r2SCAN run on Hf3NbRh2 [P4/mmm] finished: unscreened Drude plasma frequency ħω_p = 4.68 eV, smallest principal value of unscreened ħω_p = 2.52 eV, position of the lowest plasmon resonance = 12.90 eV, −Re(ε)/Im(ε) at a wavelength of 633 nm = 0.44, solar absorptivity of the opaque material = 37 %, visible transmittance T_vis at a film thickness of 10 nm = 30 %
r2SCAN run on Sr2Ga3 [Fdd2] finished: unscreened Drude plasma frequency ħω_p = 2.82 eV, smallest principal value of unscreened ħω_p = 2.33 eV, position of the lowest plasmon resonance = 11.60 eV, −Re(ε)/Im(ε) at a wavelength of 633 nm = 0.29, solar absorptivity of the opaque material = 41 %, visible transmittance T_vis at a film thickness of 10 nm = 25 %
r2SCAN run on Ru3Pt [P-6m2] finished: unscreened Drude plasma frequency ħω_p = 6.91 eV, smallest principal value of unscreened ħω_p = 5.22 eV, position of the lowest plasmon resonance = 10.28 eV, −Re(ε)/Im(ε) at a wavelength of 633 nm = 0.26, solar absorptivity of the opaque material = 26 %, visible transmittance T_vis at a film thickness of 10 nm = 8 %
r²SCAN+U run on CuCr2PuO8 [Cmmm] finished: unscreened Drude plasma frequency ħω_p = 0.96 eV, smallest principal value of unscreened ħω_p = 0.79 eV, solar absorptivity of the opaque material = 71 %, visible transmittance T_vis at a film thickness of 10 nm = 56 %, spectral width of the indefinite-permittivity range = 0.00 eV, average interband ε₂ between 800 and 2500 nm = 8.0
r2SCAN run on Ba3Sn11 [Immm] finished: unscreened Drude plasma frequency ħω_p = 3.92 eV, smallest principal value of unscreened ħω_p = 2.84 eV, position of the lowest plasmon resonance = 11.54 eV, −Re(ε)/Im(ε) at a wavelength of 633 nm = 0.32, solar absorptivity of the opaque material = 32 %, visible transmittance T_vis at a film thickness of 10 nm = 17 %
r2SCAN run on UCu2P2 [P-3m1] finished: unscreened Drude plasma frequency ħω_p = 1.98 eV, smallest principal value of unscreened ħω_p = 0.32 eV, position of the lowest plasmon resonance = 17.94 eV, solar absorptivity of the opaque material = 54 %, visible transmittance T_vis at a film thickness of 10 nm = 28 %, spectral width of the indefinite-permittivity range = 0.00 eV
r2SCAN run on Ga2Al [Cmmm] finished: unscreened Drude plasma frequency ħω_p = 11.73 eV, smallest principal value of unscreened ħω_p = 11.46 eV, position of the lowest plasmon resonance = 14.34 eV, −Re(ε)/Im(ε) at a wavelength of 633 nm = 3.7, solar absorptivity of the opaque material = 6 %, visible transmittance T_vis at a film thickness of 10 nm = 8 %
r2SCAN run on Nb2GaSb3 [P-4m2] finished: unscreened Drude plasma frequency ħω_p = 1.89 eV, smallest principal value of unscreened ħω_p = 1.76 eV, position of the lowest plasmon resonance = 17.95 eV, solar absorptivity of the opaque material = 52 %, visible transmittance T_vis at a film thickness of 10 nm = 20 %, spectral width of the indefinite-permittivity range = 0.00 eV
r²SCAN+rVV10 run on La5GeBi4 [I4/m] finished: unscreened Drude plasma frequency ħω_p = 2.56 eV, smallest principal value of unscreened ħω_p = 2.46 eV, position of the lowest plasmon resonance = 9.67 eV, solar absorptivity of the opaque material = 62 %, visible transmittance T_vis at a film thickness of 10 nm = 45 %, spectral width of the indefinite-permittivity range = 0.00 eV
r²SCAN+U run on Ca2NiCoO6 [I4/m] finished: unscreened Drude plasma frequency ħω_p = 2.49 eV, smallest principal value of unscreened ħω_p = 1.75 eV, position of the lowest plasmon resonance = 3.74 eV, energy width of the transparent range above the plasmon = 0.00 eV, solar absorptivity of the opaque material = 54 %, visible transmittance T_vis at a film thickness of 10 nm = 37 %
r2SCAN run on ZrPd3In2 [P-3m1] finished: unscreened Drude plasma frequency ħω_p = 3.89 eV, smallest principal value of unscreened ħω_p = 3.63 eV, position of the lowest plasmon resonance = 12.40 eV, −Re(ε)/Im(ε) at a wavelength of 633 nm = 0.02, solar absorptivity of the opaque material = 44 %, visible transmittance T_vis at a film thickness of 10 nm = 34 %
r2SCAN run on W2Ru6B [Fm-3m] finished: unscreened Drude plasma frequency ħω_p = 5.13 eV, −Re(ε)/Im(ε) at a wavelength of 633 nm = 0.03, solar absorptivity of the opaque material = 34 %, visible transmittance T_vis at a film thickness of 10 nm = 8 %, average interband ε₂ between 800 and 2500 nm = 44
r2SCAN run on CaAg3Au [I4mm] finished: unscreened Drude plasma frequency ħω_p = 5.49 eV, smallest principal value of unscreened ħω_p = 4.77 eV, position of the lowest plasmon resonance = 7.44 eV, −Re(ε)/Im(ε) at a wavelength of 633 nm = 0.81, solar absorptivity of the opaque material = 29 %, visible transmittance T_vis at a film thickness of 10 nm = 39 %
r2SCAN run on PtCu5Au4 [P4/mmm] finished: unscreened Drude plasma frequency ħω_p = 7.30 eV, smallest principal value of unscreened ħω_p = 7.18 eV, −Re(ε)/Im(ε) at a wavelength of 633 nm = 0.78, solar absorptivity of the opaque material = 26 %, visible transmittance T_vis at a film thickness of 10 nm = 33 %, spectral width of the indefinite-permittivity range = 0.00 eV
r²SCAN+rVV10 run on Cu2(SeH)Se [C2/m] finished: unscreened Drude plasma frequency ħω_p = 2.44 eV, smallest principal value of unscreened ħω_p = 2.05 eV, position of the lowest plasmon resonance = 1.77 eV, energy width of the transparent range above the plasmon = 0.00 eV, solar absorptivity of the opaque material = 65 %, visible transmittance T_vis at a film thickness of 10 nm = 80 %
r2SCAN run on TiTaB3 [Cmcm] finished: unscreened Drude plasma frequency ħω_p = 4.06 eV, smallest principal value of unscreened ħω_p = 3.79 eV, position of the lowest plasmon resonance = 23.77 eV, solar absorptivity of the opaque material = 43 %, visible transmittance T_vis at a film thickness of 10 nm = 23 %, spectral width of the indefinite-permittivity range = 0.00 eV